Computed values

MnAl2TeO8 (#65); DFT-HSE06; sizes of the largest moments within atomic spheres (Mn): 2.61 μB
Ba3Mg20In14 (#221); DFT-r2SCAN; mean Bader basin volume (Ba): 29.6 Å³; mean Bader basin volume (Mg): 9.7 Å³; mean Bader basin volume (In): 46.3 Å³
Cs2HfAt6 (#225); r2SCAN+rVV10; theoretical least direct gap: 2.03 eV; theoretical band gap with spin-orbit coupling: 1.39 eV; theoretical least direct gap with spin-orbit coupling: 1.39 eV
Y2HfAs3 (#139); DFT-r2SCAN; mean Bader basin volume (Y): 15.0 Å³; mean Bader basin volume (Hf): 15.3 Å³; mean Bader basin volume (As): 30.3 Å³